Task: estimate the B3PW91 result for BaCuAgO2 in C2/c (remark: doubtful: it includes the strain energy of another functional's geometry).
Answer: energy of mixing from BaCu2O2 and BaAg2O2 in the I41/amd structure -8.579 meV/atom